[r²SCAN] initially adsorbate-free W(110) slab with F added at an areal density of 7.1 nm⁻², recoil ejection of WF from the surface, kick along the outward normal to the entire WF group with the ligands it shares with neighbours, 10 W–W, 1 W–F and 1 F–W surface bonds, W 1.55 Å beneath the top atom, cell area 0.85 nm², 0 K (remark: this method missed its lab check on differences between elements' cohesive energies): energy required to fully detach neutral WF without re-optimisation of either fragment = 9.78 eV
[r²SCAN+rVV10 on r²SCAN geometries] initially adsorbate-free Cu(110) slab with Cl added at an areal density of 16.7 nm⁻², recoil ejection of Cu from the surface, outward kick perpendicular to the surface on the Cu atom (2 Cu-Cu plus 4 Cu-Cl surface bonds, 1.65 Å below the top atom), 0.72 nm² supercell at 0 K (remark: the same calculation in r2SCAN missed its lab check on differences between elements' cohesive energies): energy required to fully detach neutral Cu without re-optimisation of any atomic positions = 4.58 eV
[HSE06 on r²SCAN geometries] Si(111):H (1 H per top Si) + 3.5 HCl/nm², recoil ejection of Cl from the surface, outward normal impulse on an outermost chlorine atom bound to 1 surface silicon atom, 1.15 nm² simulation cell at 0 K (remark: the same calculation in r2SCAN missed its lab check on differences between elements' cohesive energies): energy required to fully detach neutral Cl without re-optimisation of any atomic positions = 4.38 eV
[RPBE on r²SCAN geometries] rearranged form of fluorinated wurtzite ZnO(10-10), with F, recoil ejection of O from the surface, 25° off-normal (outward) kick at a random open azimuth on the O atom 1.73 Å under the highest atom, 3-fold O-Zn bonded to the surface, 1.34 nm² surface cell at 0 K (remark: not checked against measurements): energy required to fully detach neutral O without re-optimisation of any atomic positions = 5.89 eV
[HSE06 on r²SCAN geometries] H-capped Si₀.₅Ge₀.₅(100)-(2×1) surface (one H per dimer atom) to which 3.3 O per nm² have been added, recoil ejection of SiO from the surface, whole-group outward normal kick of SiO (shared ligands counted), surface bonds 3 Si-Ge + 1 O-Si, Si depth 3.54 Å below the highest atom, 1.22 nm² cell at 0 K (remark: not checked against measurements): energy required to fully detach neutral SiO without re-optimisation of either fragment = 7.90 eV
[PBEsol on r²SCAN geometries] m-HfO₂(1̄11) + 6.9 HBr nm⁻² (added to the bare surface), recoil ejection of HBr from the surface, HBr kicked as a whole along the outward surface normal, no covalent bonds to the surface, Br outermost, 1.31 nm² cell, 0 K (remark: not checked against measurements): energy required to fully detach neutral HBr without re-optimisation of either fragment = 0.43 eV
[r²SCAN] freestanding monolayer h-BN, recoil ejection of N from the surface, kick 50° from the outward normal at a random open azimuth to the outermost N, which has 3 N-B bonds to the surface, 4.06 nm² cell at 0 K (remark: not checked against measurements): energy required to fully detach neutral N without re-optimisation of any atomic positions = 13.19 eV
[r²SCAN] diamond(100)-(2×1), with one H on each dimer atom, recoil ejection of H from the surface, outward normal impulse on an outermost hydrogen atom bound to 1 surface carbon atom, 1.01 nm² simulation cell at 0 K (remark: this method missed its lab check on differences between elements' cohesive energies): energy required to fully detach neutral H without re-optimisation of any atomic positions = 4.62 eV
[r²SCAN] initially adsorbate-free Ru(0001) slab with O added at an areal density of 11.9 nm⁻², recoil ejection of RuO from the surface, kick along the outward normal to the entire RuO group with the ligands it shares with neighbours, 9 Ru–Ru, 2 Ru–O and 2 O–Ru surface bonds, Ru 1.20 Å beneath the top atom, cell area 0.76 nm², 0 K (remark: this method missed its lab check on differences between elements' cohesive energies): energy required to fully detach neutral RuO without re-optimisation of either fragment = 10.04 eV
[RPBE on r²SCAN geometries] initially bare Ge(100), with buckled dimers (p(2×2)), then modified (added HBr: 4.7 per nm²), recoil ejection of Br from the surface, kick along the outward normal to the Br atom, which has 1 Br-Ge bond to the surface and is outermost, 1.28 nm² cell at 0 K (remark: the same calculation in r2SCAN missed its lab check on differences between elements' cohesive energies): energy required to fully detach neutral Br without re-optimisation of any atomic positions = 2.93 eV
[r²SCAN] clean InP(110) surface, recoil ejection of P from the surface, 25° off-normal (outward) kick at a random open azimuth on the P atom 0.01 Å under the highest atom, 3-fold P-In bonded to the surface, 1.47 nm² surface cell at 0 K (remark: not checked against measurements): energy required to fully detach neutral P without re-optimisation of any atomic positions = 5.42 eV
[RPBE on r²SCAN geometries] non-crystalline Al₂O₃ with F, in reconstructed form, recoil ejection of AlF2 from the surface, whole-group outward normal kick of AlF₂ (shared ligands counted), surface bonds 4 Al-O + 2 F-Al, Al depth 2.99 Å below the highest atom, 1.11 nm² cell at 0 K (remark: not checked against measurements; a learned potential made the glass): energy required to fully detach neutral AlF₂ without re-optimisation of either fragment = 10.66 eV
[r²SCAN+rVV10 on r²SCAN geometries] bare tetragonal SrTiO3(001), SrO-ended, recoil ejection of O from the surface, kick along the outward normal to the O atom, which has 1 O-Ti and 4 O-Sr bonds to the surface and is outermost, 1.21 nm² cell at 0 K (remark: not checked against measurements): energy required to fully detach neutral O without re-optimisation of any atomic positions = 8.76 eV
[r²SCAN] initially bare Mo(100), then modified (added S: 2.5 per nm²), recoil ejection of Mo from the surface, kick along the outward normal to the Mo atom, which has 9 Mo-Mo and 1 Mo-S bonds to the surface and lies 0.98 Å below the highest atom, 0.79 nm² cell at 0 K (remark: this method missed its lab check on differences between elements' cohesive energies): energy required to fully detach neutral Mo without re-optimisation of any atomic positions = 6.57 eV
[RPBE on r²SCAN geometries] initially adsorbate-free Al(111) slab with F added at an areal density of 7.3 nm⁻², recoil ejection of AlF from the surface, AlF launched as a whole along the outward normal, its Al having 3 bonds to surface F and lying 1.58 Å below the outermost atom, 0.83 nm² surface cell, T = 0 K (remark: the same calculation in r2SCAN missed its lab check on differences between elements' cohesive energies): energy required to fully detach neutral AlF without re-optimisation of either fragment = 5.43 eV